Calculated properties

Task: estimate the r2SCAN on HSE06 geometries result for Cl on O's site next to N on O's site in monoclinic ZrO2 [P21/c] (charge -1, spin 1/2, on the O site with 4 Zr at a mean 2.21 Å and the O site with 3 Zr at a mean 2.09 Å, about C1 symmetry, nucleus: Zr with 7 O at 2.06 to 2.30 Å, 5.56 Å from the atom with the most spin) (remark: hardly checked against measurements for such a metal; the orbital term is left out, and may be large; the isotropic part lacks core polarization; in a test radical the isotropic part was over 25% off the all-electron value).
Answer: ⁹¹Zr dipolar hyperfine term T (A∥ = a_iso + 2T) 0.35 MHz

Q: What does HSE06 hybrid DFT give for a lanthanum–vacancy defect pair (La_Hf–V_O) in HfZrO4 (HZO) [No. 7] (polar orthorhombic phase, Hf and Zr in alternate (001) planes, charge +2, spin 1/2, on the O site with 2 Hf and 1 Zr at a mean 2.11 Å, about C1 symmetry, nucleus: Zr with 7 O at 2.03 to 2.28 Å, 2.28 Å from the atom with the most spin) (remark: the defect's images may have set the spin's place; the isotropic part lacks core polarization)?
A: The ⁹¹Zr dipolar hyperfine term T (A∥ = a_iso + 2T) is -0.52 MHz.